Compound & Symmetry & Functional & net spin moment [Bohr magnetons per atom] \\
\hline
rhombohedral Fr$_5$Pb$_2$F$_9$ & R32 & r²SCAN & 0.0 \\
rhombohedral Al$_2$SbAsO$_6$ & R3 & rev-vdW-DF2 & 0.0 \\
orthorhombic CaMn$_2$O$_4$ & Cmcm & r²SCAN+rVV10 & 0.0 \\
dehydroxylated pyrophyllite (Al$_2$Si$_4$O$_{11}$) & P$\bar{1}$ & r²SCAN+D4 & 0.0 \\
cubic VRe$_2$Al & Fm$\bar{3}$m & r²SCAN & 0.0 \\
half-Heusler UNiSn & - & r²SCAN & 0.0 \\
triclinic Li$_2$Mn(SO$_4$)F$_2$ & P$\bar{1}$ & r²SCAN+U & 0.0 \\
triclinic Na$_2$Li$_5$F$_7$ & P$\bar{1}$ & r²SCAN+rVV10 & 0.0 \\
rhombohedral NiMn$_4$Fe$_3$O$_8$ & R$\bar{3}$ & PBE+U & 0.0 \\
trigonal Hg$_2$PdPtTe$_4$ & P$\bar{3}$m1 & r²SCAN & 0.0 \\
trigonal Tl$_2$S & P31m & rev-vdW-DF2 & 0.0 \\
monoclinic KB$_2$H$_7$ & C2 & GGA-PBE & 0.0 \\
RbNa2As & Pmmn & HSEsol & 0.0 \\
monoclinic Hg$_3$Se$_2$S & C2 & HSE06+D3 & 0.0 \\
monoclinic K$_2$CaZrSe$_4$ & P2/c & r²SCAN+rVV10 & 0.0 \\
monoclinic Cs$_3$Cr$_2$H$_3$F$_6$ & Cm & r²SCAN+rVV10 & 0.0 \\